Simulation summary

Mn7F18 (manganese fluoride) (P-1) by r2SCAN+U => m_h* (∥ a) 1.4 m0
Rb2PbW3O12 (R-3m) by HSE06 => calculated band gap 3.83 eV
Ba2Zn3Al4Sn (P-4m2) by r²SCAN => shear modulus μ 31.3 GPa, elastic modulus 78.3 GPa, Poisson's ratio ν 0.25, volumetric mass density 4.97 g/cm3, bulk modulus 52.2 GPa, universal anisotropy index A^U 0.21
CrTa2Te6 (chromium tantalum telluride) (C2/m) by r2SCAN+rVV10 => atomic volume 27.2 A^3/atom